Computed values

## a-InGaZnO (In:Ga:Zn = 4:2:3), O atom (bonded to 3 In and 1 Ga; 2.65 Å from the defect) at interstitial H (charge +1; as a hydroxyl; nearest metals In at 2.7 Å, Ga at 2.7 Å, In at 2.8 Å, In at 2.8 Å and Ga at 3.2 Å)
r²SCAN results
remark: such values missed their lab check; a learned potential made the glass
oxygen-17 quadrupolar coupling C_Q: -2.80 MHz
asymmetry η_Q of the quadrupole coupling tensor: 0.31

## loss of a C atom from CC(O)O* to the Mo(110) surface, leaving CO2* + C*
r2SCAN+rVV10//rev-vdW-DF2 results
remark: the same calculation in rev-vdW-DF2 missed its lab check
reaction barrier measured from the adsorbed reactant: 1.17 eV

## gas-phase reaction MoCl5 + SiH(OSiH3)3 → Mo(Si(OSiH3)3)Cl4 + HCl, second reactant: a molecular model of a hydride; surface modeled: silica
transition-state theory with Eckart tunneling on PW6B95-D3(BJ)//ωB97X-D3(BJ) results
remark: not checked against measurements; another of the model's groups binds in the highest saddle, which may lie too low
log₁₀[k_∞(100 °C)/(cm³ molec⁻¹ s⁻¹)]: -23.8
log₁₀[k_∞(200 °C)/(cm³ molec⁻¹ s⁻¹)]: -22.2
log₁₀[k_∞(300 °C)/(cm³ molec⁻¹ s⁻¹)]: -21.1
log₁₀[k_∞(400 °C)/(cm³ molec⁻¹ s⁻¹)]: -20.3

## one Ti adatom on free-standing monolayer 1H-MoS2 with a 21.8° pentagon/heptagon tilt grain boundary (S-S bonded)
RPBE on r2SCAN+rVV10 geometries results
remark: the same calculation in r2SCAN+rVV10 missed its lab check
E_b at the lowest-energy site, relative to the free atom (positive = bound): 6.41 eV
energy at the most stable site relative to an adatom on the pristine sheet: -4.33 eV

## amorphous InGaZnO4, O atom (bonded to 2 In and 2 Zn; 3.22 Å from the defect) at an O vacancy holding one H (charge -1; as H on metal; the missing O was bonded to 3 In and 1 Ga; nearest metals In at 1.6 Å, In at 1.8 Å, In at 2.2 Å, Zn at 3.5 Å and Ga at 3.6 Å)
r²SCAN results
remark: not checked against measurements; a learned potential made the glass; metals trap two of the electrons, and in HSE06 such forms are almost never as stable as charge +1; without the cell's charged background, about 0.2 eV higher per unit of positive charge; with the core hole its sign may differ
initial-state O 1s binding energy relative to the average for oxygen in the defect-free film: 0.32 eV
O 1s binding energy shift without final-state effects, relative to the same atom in the absence of the defect: -0.05 eV

## regular Si-O bond near the interface of HfO2/SiO2 on Si0.75Ge0.25(001) strained to Si, 0.5 Å into the amorphous SiO2 from interface 1, the upper (001) face of Si0.75Ge0.25 against SiO2, total charge 0, reaction: Si-O + H2O → Si-OH + H-O
r2SCAN + harmonic transition-state theory results
remark: one path at one site in one model; the end differs between HSE06 and r2SCAN; only H's modes are counted; no tunnelling; not checked against measurements
reverse-rate isotope ratio, H over D, at T = 125 °C: 3.6
reverse-rate isotope ratio, H over D, at T = 400 °C: 2.4

## TiAl3 (space group No. 139), one O atom captured by the Ti monovacancy, oxygen with 3 Al and 1 Ti in its coordination shell
r²SCAN results
remark: rough, from a coarse k-mesh
defect relaxation volume: 1.1 Å³

## clean Cu(111) single-crystal surface, ordered monolayer of the phosphonic acid C10H6F17O3P (R-PO(OH)2 → RPO3* + H2, R = 1H,1H,2H,2H-perfluorodecyl), 1-molecule cell, 3.04 molecules/nm²
r2SCAN+rVV10 on rev-vdW-DF2 geometries results
remark: not checked against measurements
SAM formation energy per molecule vs the unfunctionalized surface and gas-phase precursor (negative if exothermic): -1.71 eV
bare-surface work function Φ_0: 4.94 eV

## monoclinic HfO2 (space group P21/c), P on Hf's site, in its lowest form at each charge
HSE results
remark: not checked against measurements
defect relaxation volume in charge state +1 at E_F = E_VBM: 3.7 Å³
relaxation volume in charge state +1 with the Fermi level at the conduction band minimum: 3.8 Å³
dE_f/dε_∥ ((001) biaxial strain, tension positive, charge state +1, E_F = E_VBM): 31 meV/%
strain derivative of the defect formation energy under uniaxial tension along [100], charge state +1, Fermi level at the VBM: -42 meV/%

## polar orthorhombic (Pca21) ZrO2 with Ce on 6.25% of the cation sites, single-domain (001) epitaxial film at 0% in-plane biaxial strain, single Zr30Ce2O64 SQS, 1 ∥ long axis, 3 ∥ polarization defined relative to the fluorite phase
DFT-LDA results
remark: not checked against measurements
d33,eff of a clamped film along the film normal: -5.16 pm/V

## methylated a-SiO2 (SiOCH model) with 2.8 Si-CH3 and 1.4 OH per nm², reaction Ru(tmm)(CO)3 → Ru(tmm)(CO)2* + CO (Ru(tmm)(CO)3 = tricarbonyl(trimethylenemethane)ruthenium) at a full inhibitor layer of (dimethylamino)dimethyl(3,3,3-trifluoropropyl)silane (bound by SiMe2(C2H4CF3)(NMe2) + H* → SiC5H10F3* + C2H7N; 0.7 per nm²), 10 Pa gas pressure, 1.45 nm² cell
transition-state theory on HSE06-D3(BJ)//r2SCAN+rVV10 results
remark: not checked against measurements; one patch of a glass that a learned potential made; the slab may have a lower form; with estimated vibrations
Arrhenius activation energy of the reaction from the adsorbed state at 250 °C: 1.93 eV
log10 of the rate constant from the adsorbed state in s⁻¹ at 250 °C: -5.5
log10 of the reverse rate constant in s⁻¹ at 250 °C: 12.5
E_a for desorption of the gaseous product (Arrhenius, 250 °C): 0.11 eV
log10 of the desorption rate constant of the gaseous product in s⁻¹ at 250 °C: 12.9
log10 of the reaction probability per impingement at T = 250 °C: -18.2

## c-BAs, F replacing As (F_{As}), 1×10²⁰ defects per cm³ in the -1 charge state, 1 unpaired spin each, F displaced from the lattice site, without phonon-carrier scattering
PBEsol (partly with r2SCAN force constants) + T-matrix and Boltzmann transport results
remark: the same calculation in r2SCAN missed its lab check on dopants that give free carriers; leaves out scattering by the defect's spin or reorientation
lattice thermal conductivity at room temperature with defect scattering from the mass difference only: 233 W/m-K
κ_lat at room temperature with the defect modeled as a pure force-constant perturbation: 90.5 W/m-K